{"formula": "ZrY2N3", "sg": "#164", "xc": "r²SCAN", "formation energy per atom [eV/atom]": -1.98}
{"formula": "NiRhV6", "sg": "#200", "xc": "RPA@r²SCAN", "formation energy per atom [eV/atom]": -0.24}
{"formula": "Ni3PtCo2", "sg": "#166", "xc": "HSE", "remark": "doubtful: it includes the strain energy of another functional's geometry", "formation energy per atom [eV/atom]": -0.20}
{"formula": "In2Au4Sb", "sg": "#166", "xc": "PET-MAD-S 1.6 (machine-learned potential)", "formation energy per atom [eV/atom]": -0.08}
{"formula": "Co3Ta", "sg": "#139", "xc": "r²SCAN", "formation energy per atom [eV/atom]": -0.01}
{"formula": "InAg3Au", "sg": "#160", "xc": "SevenNet-l3i5 (machine-learned potential)", "formation energy per atom [eV/atom]": 0.02}
{"formula": "Ir4Rh", "sg": "I4/m", "xc": "HSE", "remark": "doubtful: it includes the strain energy of another functional's geometry", "formation energy per atom [eV/atom]": -0.01}
{"formula": "Ca4K4As3P", "sg": "#107", "xc": "r²SCAN", "formation energy per atom [eV/atom]": -1.02}
{"formula": "CdZn2Te3", "sg": "Imm2", "xc": "PET-OMat-S (machine-learned potential)", "formation energy per atom [eV/atom]": -0.47}
{"formula": "Zn2CdSTeSe", "sg": "#24", "xc": "optPBE-vdW", "remark": "doubtful: it includes the strain energy of another functional's geometry", "formation energy per atom [eV/atom]": -0.48}
{"formula": "AlB2P2As", "sg": "#5", "xc": "r²SCAN+SOC", "remark": "doubtful: it includes the strain energy of another functional's geometry", "formation energy per atom [eV/atom]": -0.27}
{"formula": "1T-palladium diselenide", "sg": "#164", "case": "freestanding sheet, thickness 1 layer", "xc": "LDA", "remark": "doubtful: it includes the strain energy of another functional's geometry", "formation energy per atom [eV/atom]": -0.15}
{"formula": "AgCs5Br4", "sg": "#139", "xc": "TM", "remark": "doubtful: it includes the strain energy of another functional's geometry", "formation energy per atom [eV/atom]": -1.48}
{"formula": "CoRbKF6", "sg": "#216", "xc": "rSCAN", "remark": "doubtful: it includes the strain energy of another functional's geometry", "formation energy per atom [eV/atom]": -2.47}
{"formula": "NbCuSe3", "sg": "#148", "xc": "GGA-PBEsol", "formation energy per atom [eV/atom]": -0.48}
{"formula": "Al8Rh3Ru", "sg": "#71", "xc": "BEEF-vdW", "formation energy per atom [eV/atom]": -0.74}